Computed values

## Bi3Pd12Pt [P4/mmm], neutral Pt-on-Pd antisite defect (PtPd) (site 3 of 5), 32-atom simulation cell, with respect to the elemental phases
GGA-PBEsol results
defect formation energy: 0.36 eV

## GaAl5In2Te4S4 [Cm]
PET-OMAD-S+D3(BJ) (machine-learned potential) results
energy of formation: -0.44 eV/atom

## Sn [P43212]
SCAN0 results
remark: doubtful
calculated band gap: 1.00 eV
measured: Sn (α, Fd-3m): band gap 0.0 eV (0 K)

## Al5Co2RhRu2 [Pm]
optB88-vdW results
remark: doubtful: it includes the strain energy of another functional's geometry
energy of mixing from Ru3Co2Al5 and Rh3Co2Al5 in the P2/m structure: -18.10 meV/atom

## Pd3C [P6322]
LAK results
remark: doubtful: it includes the strain energy of another functional's geometry
energy of formation: 0.21 eV/atom

## NiIrMo2Ge2 (001) surface [P-4m2], t_film = 12.6 Å
HSEsol results
net moment: 0.28 μB/atom

## HgSnCs2Br6 [Fm-3m], neutral Sn interstitial (Sn_i), 40 atoms per supercell
Hartree-Fock results
largest spin moment on one atom: 0.799 μB

## ZnHg2Te3 (010) surface [Cc], t_film = 13.5 Å
r2SCAN meta-GGA results
electron affinity: 4.24 eV

## Zn5HgTe6 [R3], neutral missing Te atom (VTe) (site 1 of 4), 24-atom simulation cell, with respect to the elemental phases
r²SCAN+D3(BJ) results
defect formation energy: 1.96 eV

## Bi3Sc5O4S8 [Imm2]
DFT-LDA results
remark: doubtful: it includes the strain energy of another functional's geometry
energy of mixing from Bi2OS2 and Sc2OS2 in the P4/nmm structure: 71.06 meV/atom

## AlAg4Au (010) surface [Cmmm], t_film = 6.3 Å
HSE06 hybrid DFT results
calculated band gap: 0.00 eV

## Pb3SSeTe [P21/m]
r2SCAN meta-GGA results
remark: doubtful
mean electron mass: 0.50 m_e

## Y5Ir2Sb [Fmmm], neutral Y vacancy (3-fold site), 32-atom cell, from the pure elements
r2SCAN meta-GGA results
defect formation energy: 2.60 eV

## RhMg2 (10-10) surface [P-62m], t_film = 12.9 Å
rev-vdW-DF2 results
remark: doubtful: it includes the strain energy of another functional's geometry
surface energy: 1.28 J/m2

## Hg3SSeTe [Imm2], substitutional As on the S site (AsS), site fraction 1/5
optB88-vdW results
calculated gap between filled and empty levels: 0.000 eV

## ZnP2 [Pna21], (010) surface, 10.2 Å film
BEEF-vdW results
work function: 4.94 eV